- KNbO$_3$ with the perovskite structure, monoclinic Cm film, (001) epitaxy, isotropic in-plane strain -1%, pseudocubic b ≥ a: DFT-PBEsol (remark: the same calculation in r2SCAN+rVV10 missed its lab check; functionals give different space groups; the cell is polar, so this may be a frozen ferroelectric's response; r2SCAN+rVV10 missed a lab check of how strain shifts anatase's soft mode) soft-mode frequency along a 112 cm-1, soft-mode frequency along b 112 cm-1, soft-mode frequency along c 287 cm-1, soft-mode share of the ionic permittivity along a 0.58, soft-mode share of the ionic permittivity along b 0.58, soft-mode share of the ionic permittivity along c 0.65
- Ca-substituted perovskite BaZrO$_3$ (1 Ca on Ba sites per 8 formula units), stress-free, space group Pm, pseudocubic axes a ≤ b ≤ c: r²SCAN+rVV10 (remark: this method missed its lab check; the cell is polar, so this may be a frozen ferroelectric's response) soft-mode frequency along a 121 cm-1, soft-mode frequency along b 125 cm-1, soft-mode frequency along c 213 cm-1, soft-mode share of the ionic permittivity along a 0.29, soft-mode share of the ionic permittivity along b 0.14, soft-mode share of the ionic permittivity along c 0.42
- TiO$_2$ in the rutile structure with Ba on 1 of the Ti sites and F on 2 of the O sites in 16 formula units, minimum-energy configuration among those examined, no residual stress, sp. gr. P1, rutile parent-cell axes (a ≤ b): DFT-PBEsol (remark: the same calculation in r2SCAN+rVV10 missed its lab check; the rutile cell is partly reconstructed; the rutile cell can't hold a distortion that may lower it; the cell is polar, so this may be a frozen ferroelectric's response; undoped rutile TiO2 comes out much too soft) soft-mode frequency along a 54 cm-1, soft-mode frequency along b 73 cm-1, soft-mode frequency along c 73 cm-1, soft-mode share of the ionic permittivity along a 0.14, soft-mode share of the ionic permittivity along b 0.11, soft-mode share of the ionic permittivity along c 0.33
- (Al, V) co-doped rutile TiO$_2$ with 1 Al and 1 V on Ti sites in 8 formula units, minimum-energy configuration among those examined, no residual stress, sp. gr. P1, rutile parent-cell axes (a ≤ b): r²SCAN+rVV10 (remark: this method missed its lab check; the cell is polar, so this may be a frozen ferroelectric's response; undoped rutile TiO2 comes out much too soft) soft-mode frequency along a 133 cm-1, soft-mode frequency along b 97 cm-1, soft-mode frequency along c 204 cm-1, soft-mode share of the ionic permittivity along a 0.21, soft-mode share of the ionic permittivity along b 0.10, soft-mode share of the ionic permittivity along c 0.32
- rutile cell of 8 TiO$_2$ formula units in which silicon replaces 1 of the titanium atoms, pseudomorphic (101) film on RuO$_2$, P$\bar{1}$ phase, ideal rutile frame: DFT (LDA) (remark: the same calculation in r2SCAN+rVV10 missed its lab check; r2SCAN+rVV10 missed a lab check of how strain shifts anatase's soft mode; undoped rutile TiO2 comes out much too soft) soft-mode frequency along a 156 cm-1, soft-mode frequency along b 156 cm-1, soft-mode frequency along c 126 cm-1, soft-mode share of the ionic permittivity along a 0.36, soft-mode share of the ionic permittivity along b 0.26, soft-mode share of the ionic permittivity along c 0.36
- rutile cell of 8 TiO$_2$ formula units in which germanium replaces 1 of the titanium atoms, (110)-oriented film, in-plane lattice fixed to that of IrO$_2$, space group Cm (No. 8), axes as in undistorted rutile, chosen so that a ≤ b: DFT (LDA) (remark: the same calculation in r2SCAN+rVV10 missed its lab check; for one orientation of the dopants; the cell is polar, so this may be a frozen ferroelectric's response; r2SCAN+rVV10 missed a lab check of how strain shifts anatase's soft mode; undoped rutile TiO2 comes out much too soft) soft-mode frequency along a 47 cm-1, soft-mode frequency along b 47 cm-1, soft-mode frequency along c 69 cm-1, soft-mode share of the ionic permittivity along a 0.14, soft-mode share of the ionic permittivity along b 0.14, soft-mode share of the ionic permittivity along c 0.47
- rutile-type TiO$_2$ with 1 substitutional Ga on the Ti sublattice and 1 interstitial H per 16-formula-unit cell, minimum-energy configuration among those examined, no residual stress, sp. gr. P1, rutile parent-cell axes (a ≤ b): DFT (LDA) (remark: the same calculation in r2SCAN+rVV10 missed its lab check; the rutile cell can't hold a distortion that may lower it; undoped rutile TiO2 comes out much too soft) soft-mode frequency along a 165 cm-1, soft-mode frequency along b 75 cm-1, soft-mode frequency along c 81 cm-1, soft-mode share of the ionic permittivity along a 0.18, soft-mode share of the ionic permittivity along b 0.15, soft-mode share of the ionic permittivity along c 0.18
- (001)-oriented SrTiO$_3$/SrZrO$_3$ perovskite superlattice, 1 and 1 cation planes in turn, stress-free, space group Pc, pseudocubic axes a ≤ b: r²SCAN+rVV10 (remark: this method missed its lab check; the cell is polar, so this may be a frozen ferroelectric's response; omits the quantum motion that keeps real SrTiO3 non-polar) soft-mode frequency along a 219 cm-1, soft-mode frequency along b 219 cm-1, soft-mode frequency along c 165 cm-1, soft-mode share of the ionic permittivity along a 0.20, soft-mode share of the ionic permittivity along b 0.20, soft-mode share of the ionic permittivity along c 0.13
- rutile TiO2 with 1 Te for Ti in 16 formula units, stress-free, space group Fmm2, the ideal rutile cell's axes a ≤ b: DFT (LDA) (remark: the same calculation in r2SCAN+rVV10 missed its lab check; functionals disagree on how polar it is; undoped rutile TiO2 comes out much too soft) soft-mode frequency along a 45 cm-1, soft-mode frequency along b 45 cm-1, soft-mode frequency along c 47 cm-1, soft-mode share of the ionic permittivity along a 0.17, soft-mode share of the ionic permittivity along b 0.17, soft-mode share of the ionic permittivity along c 0.65
- perovskite SrHfO3 with 2 Sc for Hf and 1 O vacancy in 8 formula units, lowest arrangement found, stress-free, space group Pm, pseudocubic axes a ≤ b ≤ c: DFT-PBEsol (remark: the same calculation in r2SCAN+rVV10 missed its lab check) soft-mode frequency along a 121 cm-1, soft-mode frequency along b 131 cm-1, soft-mode frequency along c 210 cm-1, soft-mode share of the ionic permittivity along a 0.11, soft-mode share of the ionic permittivity along b 0.12, soft-mode share of the ionic permittivity along c 0.14
- rutile TiO2 with 2 Ga for Ti and 1 O vacancy in 8 formula units, lowest arrangement found, (001) film at +2% biaxial strain, space group P1, the ideal rutile cell's axes a ≤ b: DFT (LDA) (remark: the same calculation in r2SCAN+rVV10 missed its lab check; the cell is polar, so this may be a frozen ferroelectric's response; r2SCAN+rVV10 missed a lab check of how strain shifts anatase's soft mode; undoped rutile TiO2 comes out much too soft) soft-mode frequency along a 28 cm-1, soft-mode frequency along b 28 cm-1, soft-mode frequency along c 145 cm-1, soft-mode share of the ionic permittivity along a 0.58, soft-mode share of the ionic permittivity along b 0.60, soft-mode share of the ionic permittivity along c 0.16
- perovskite SrTiO3 with 1 Na for Sr and 1 F for O in 4 formula units, lowest arrangement found, stress-free, space group Cm, pseudocubic axes a ≤ b ≤ c: DFT-PBEsol (remark: the same calculation in r2SCAN+rVV10 missed its lab check; the cell is polar, so this may be a frozen ferroelectric's response; its symmetry isn't settled; omits the quantum motion that keeps real SrTiO3 non-polar) soft-mode frequency along a 25 cm-1, soft-mode frequency along b 49 cm-1, soft-mode frequency along c 226 cm-1, soft-mode share of the ionic permittivity along a 0.19, soft-mode share of the ionic permittivity along b 0.87, soft-mode share of the ionic permittivity along c 0.36
- rutile-phase TiO$_2$, pseudomorphic (100) film on MoO$_2$, C2 symmetry, referred to the ideal rutile axes: r²SCAN+rVV10 (remark: this method missed its lab check; r2SCAN+rVV10 missed a lab check of how strain shifts anatase's soft mode; undoped rutile TiO2 comes out much too soft) soft-mode frequency along a 165 cm-1, soft-mode frequency along b 126 cm-1, soft-mode frequency along c 189 cm-1, soft-mode share of the ionic permittivity along a 0.42, soft-mode share of the ionic permittivity along b 0.22, soft-mode share of the ionic permittivity along c 0.96
- Y/Al co-doped CaTiO$_3$ perovskite (3 Y replacing Ca and 3 Al replacing Ti per 8 f.u.), P1, one SQS, σ$_{ij}$ = 0, pseudocubic frame with a ≤ b ≤ c: DFT (LDA) (remark: the same calculation in r2SCAN+rVV10 missed its lab check; the perovskite cell's tilts and polarity may come from its cation order; the cell is polar, so this may be a frozen ferroelectric's response) soft-mode frequency along a 125 cm-1, soft-mode frequency along b 125 cm-1, soft-mode frequency along c 288 cm-1, soft-mode share of the ionic permittivity along a 0.13, soft-mode share of the ionic permittivity along b 0.07, soft-mode share of the ionic permittivity along c 0.07
- rutile-phase TiO$_2$, (100) film strained 50% of the way to the lattice of SnO2, space group Pnn2, the ideal rutile cell's axes: r²SCAN+rVV10 (remark: this method missed its lab check; the cell is polar, so this may be a frozen ferroelectric's response; r2SCAN+rVV10 missed a lab check of how strain shifts anatase's soft mode; undoped rutile TiO2 comes out much too soft) soft-mode frequency along a 163 cm-1, soft-mode frequency along b 145 cm-1, soft-mode frequency along c 207 cm-1, soft-mode share of the ionic permittivity along a 0.95, soft-mode share of the ionic permittivity along b 0.96, soft-mode share of the ionic permittivity along c 0.97
- (001)-oriented SrTiO$_3$/SrHfO$_3$ perovskite superlattice, 1 and 1 cation planes in turn, stress-free, space group Pc, pseudocubic axes a ≤ b: r²SCAN+rVV10 (remark: this method missed its lab check; the cell is polar, so this may be a frozen ferroelectric's response; its symmetry isn't settled; omits the quantum motion that keeps real SrTiO3 non-polar) soft-mode frequency along a 22 cm-1, soft-mode frequency along b 22 cm-1, soft-mode frequency along c 195 cm-1, soft-mode share of the ionic permittivity along a 0.13, soft-mode share of the ionic permittivity along b 0.13, soft-mode share of the ionic permittivity along c 0.66
- Al-doped rutile TiO$_2$ with 2 Al replacing Ti and 1 O vacancy per 16 formula units, most stable configuration found, (110)-oriented film, +1% in-plane biaxial strain, Cm symmetry, axes of the ideal rutile cell, a ≤ b: DFT-PBEsol (remark: the same calculation in r2SCAN+rVV10 missed its lab check; the rutile cell can't hold a distortion that may lower it; for one orientation of the dopants; the cell is polar, so this may be a frozen ferroelectric's response; r2SCAN+rVV10 missed a lab check of how strain shifts anatase's soft mode; undoped rutile TiO2 comes out much too soft) soft-mode frequency along a 67 cm-1, soft-mode frequency along b 67 cm-1, soft-mode frequency along c 87 cm-1, soft-mode share of the ionic permittivity along a 0.40, soft-mode share of the ionic permittivity along b 0.40, soft-mode share of the ionic permittivity along c 0.36
- GdScO$_3$ with the perovskite structure, Pnma phase, no external stress, a ≤ b ≤ c in pseudocubic notation: r²SCAN+rVV10 (remark: this method missed its lab check) soft-mode frequency along a 129 cm-1, soft-mode frequency along b 172 cm-1, soft-mode frequency along c 172 cm-1, soft-mode share of the ionic permittivity along a 0.62, soft-mode share of the ionic permittivity along b 0.27, soft-mode share of the ionic permittivity along c 0.27
- Zr-substituted perovskite SrTiO$_3$ (4 Zr on Ti sites per 8 formula units), 1 SQS, stress = 0, SG Cc, pseudocubic a ≤ b ≤ c: DFT (LDA) (remark: the same calculation in r2SCAN+rVV10 missed its lab check; the cell is polar, so this may be a frozen ferroelectric's response; omits the quantum motion that keeps real SrTiO3 non-polar) soft-mode frequency along a 68 cm-1, soft-mode frequency along b 68 cm-1, soft-mode frequency along c 68 cm-1, soft-mode share of the ionic permittivity along a 0.13, soft-mode share of the ionic permittivity along b 0.26, soft-mode share of the ionic permittivity along c 0.26
- anatase-phase TiO$_2$ with 2 Mg substituted for Ti and 2 O atoms removed in a cell of 8 formula units, lowest-energy config. found, stress σ = 0, s.g. P21, ideal anatase axes a ≤ b: DFT-PBEsol (remark: the same calculation in r2SCAN+rVV10 missed its lab check; the anatase cell is probably only metastable; the anatase cell is partly reconstructed) soft-mode frequency along a 414 cm-1, soft-mode frequency along b 166 cm-1, soft-mode frequency along c 245 cm-1, soft-mode share of the ionic permittivity along a 0.14, soft-mode share of the ionic permittivity along b 0.14, soft-mode share of the ionic permittivity along c 0.12
- perovskite CaTiO3 with 1 Ga for Ti and 1 Nb for Ti in 8 formula units, lowest arrangement found, stress-free, space group P1, pseudocubic axes a ≤ b ≤ c: r²SCAN+rVV10 (remark: this method missed its lab check; functionals disagree on how polar it is; the cell is polar, so this may be a frozen ferroelectric's response) soft-mode frequency along a 81 cm-1, soft-mode frequency along b 60 cm-1, soft-mode frequency along c 121 cm-1, soft-mode share of the ionic permittivity along a 0.13, soft-mode share of the ionic permittivity along b 0.75, soft-mode share of the ionic permittivity along c 0.22
- C-substituted perovskite SrTiO$_3$ (1 C on Ti sites per 8 formula units), stress-free, space group P1, pseudocubic axes a ≤ b ≤ c: r²SCAN+rVV10 (remark: this method missed its lab check; the cell is polar, so this may be a frozen ferroelectric's response; omits the quantum motion that keeps real SrTiO3 non-polar) soft-mode frequency along a 150 cm-1, soft-mode frequency along b 73 cm-1, soft-mode frequency along c 32 cm-1, soft-mode share of the ionic permittivity along a 0.23, soft-mode share of the ionic permittivity along b 0.11, soft-mode share of the ionic permittivity along c 0.11
- Nd-doped rutile TiO$_2$ with 2 Nd replacing Ti and 1 O vacancy per 12 formula units, minimum-energy configuration among those examined, no residual stress, sp. gr. P1, rutile parent-cell axes (a ≤ b): r²SCAN+rVV10 (remark: this method missed its lab check; the rutile cell is partly reconstructed; the rutile cell can't hold a distortion that may lower it; the cell is polar, so this may be a frozen ferroelectric's response; undoped rutile TiO2 comes out much too soft) soft-mode frequency along a 188 cm-1, soft-mode frequency along b 65 cm-1, soft-mode frequency along c 357 cm-1, soft-mode share of the ionic permittivity along a 0.24, soft-mode share of the ionic permittivity along b 0.09, soft-mode share of the ionic permittivity along c 0.11
- perovskite CaTiO3 with 1 Ta for Ti and 1 N for O in 8 formula units, lowest arrangement found, stress-free, space group P1, pseudocubic axes a ≤ b ≤ c: DFT (LDA) (remark: the same calculation in r2SCAN+rVV10 missed its lab check; functionals disagree on how polar it is; the cell is polar, so this may be a frozen ferroelectric's response) soft-mode frequency along a 48 cm-1, soft-mode frequency along b 48 cm-1, soft-mode frequency along c 48 cm-1, soft-mode share of the ionic permittivity along a 0.13, soft-mode share of the ionic permittivity along b 0.20, soft-mode share of the ionic permittivity along c 0.66
- TiO$_2$ in the anatase structure, (001) film clamped to the lattice of CaRuO3, space group I41/amd, the ideal anatase cell's axes a ≤ b: r²SCAN+rVV10 (remark: this method missed its lab check; r2SCAN+rVV10 missed a lab check of how strain shifts anatase's soft mode) soft-mode frequency along a 211 cm-1, soft-mode frequency along b 211 cm-1, soft-mode frequency along c 349 cm-1, soft-mode share of the ionic permittivity along a 0.90, soft-mode share of the ionic permittivity along b 0.90, soft-mode share of the ionic permittivity along c 1
- rutile-phase TiO$_2$, pseudomorphic (101) film on RhO$_2$, P21/c phase, ideal rutile frame: r²SCAN+rVV10 (remark: this method missed its lab check; r2SCAN+rVV10 missed a lab check of how strain shifts anatase's soft mode; undoped rutile TiO2 comes out much too soft) soft-mode frequency along a 115 cm-1, soft-mode frequency along b 147 cm-1, soft-mode frequency along c 115 cm-1, soft-mode share of the ionic permittivity along a 0.75, soft-mode share of the ionic permittivity along b 0.93, soft-mode share of the ionic permittivity along c 0.44
- Ruddlesden-Popper Sr4Ti3O10, (001) film at +2% biaxial strain, space group Aea2, the ideal Ruddlesden-Popper cell's axes a ≤ b: DFT (LDA) (remark: the same calculation in r2SCAN+rVV10 missed its lab check; the cell is polar, so this may be a frozen ferroelectric's response; r2SCAN+rVV10 missed a lab check of how strain shifts anatase's soft mode) soft-mode frequency along a 121 cm-1, soft-mode frequency along b 121 cm-1, soft-mode frequency along c 181 cm-1, soft-mode share of the ionic permittivity along a 0.29, soft-mode share of the ionic permittivity along b 0.29, soft-mode share of the ionic permittivity along c 0.24
- perovskite CaTiO3, (001) film at -1% biaxial strain, space group Pm, pseudocubic axes a ≤ b: r²SCAN+rVV10 (remark: this method missed its lab check; functionals disagree on whether it's polar; the cell is polar, so this may be a frozen ferroelectric's response; r2SCAN+rVV10 missed a lab check of how strain shifts anatase's soft mode) soft-mode frequency along a 136 cm-1, soft-mode frequency along b 136 cm-1, soft-mode frequency along c 88 cm-1, soft-mode share of the ionic permittivity along a 0.40, soft-mode share of the ionic permittivity along b 0.73, soft-mode share of the ionic permittivity along c 0.94
- Ca-substituted perovskite SrTiO$_3$ (4 Ca on Sr sites per 8 formula units), one quasi-random cell, (001) film at -3% biaxial strain, space group P42mc, pseudocubic axes a ≤ b: DFT-PBEsol (remark: the same calculation in r2SCAN+rVV10 missed its lab check; the perovskite cell's tilts and polarity may come from its cation order; for one orientation of the dopants; the cell is polar, so this may be a frozen ferroelectric's response; r2SCAN+rVV10 missed a lab check of how strain shifts anatase's soft mode; omits the quantum motion that keeps real SrTiO3 non-polar) soft-mode frequency along a 79 cm-1, soft-mode frequency along b 79 cm-1, soft-mode frequency along c 54 cm-1, soft-mode share of the ionic permittivity along a 0.27, soft-mode share of the ionic permittivity along b 0.27, soft-mode share of the ionic permittivity along c 0.39
- rutile-phase TiO$_2$, (100) film at +1% biaxial strain, space group Pnn2, the ideal rutile cell's axes: DFT-PBEsol (remark: the same calculation in r2SCAN+rVV10 missed its lab check; functionals disagree on whether it's polar; the cell is polar, so this may be a frozen ferroelectric's response; r2SCAN+rVV10 missed a lab check of how strain shifts anatase's soft mode; undoped rutile TiO2 comes out much too soft) soft-mode frequency along a 110 cm-1, soft-mode frequency along b 92 cm-1, soft-mode frequency along c 107 cm-1, soft-mode share of the ionic permittivity along a 0.99, soft-mode share of the ionic permittivity along b 0.99, soft-mode share of the ionic permittivity along c 1
- rutile-type TiO$_2$ incorporating 1 Mg on the Ti sublattice and 1 Mg in the interstices per 8 formula units, minimum-energy configuration among those examined, no residual stress, sp. gr. P1, rutile parent-cell axes (a ≤ b): r²SCAN+rVV10 (remark: this method missed its lab check; undoped rutile TiO2 comes out much too soft) soft-mode frequency along a 171 cm-1, soft-mode frequency along b 171 cm-1, soft-mode frequency along c 124 cm-1, soft-mode share of the ionic permittivity along a 0.12, soft-mode share of the ionic permittivity along b 0.18, soft-mode share of the ionic permittivity along c 0.30
- LaScO$_3$ with the perovskite structure, (001) layer biaxially strained by -1%, P21/m space group, pseudocubic a axis no longer than b: DFT-PBEsol (remark: the same calculation in r2SCAN+rVV10 missed its lab check; r2SCAN+rVV10 missed a lab check of how strain shifts anatase's soft mode) soft-mode frequency along a 161 cm-1, soft-mode frequency along b 139 cm-1, soft-mode frequency along c 161 cm-1, soft-mode share of the ionic permittivity along a 0.24, soft-mode share of the ionic permittivity along b 0.58, soft-mode share of the ionic permittivity along c 0.33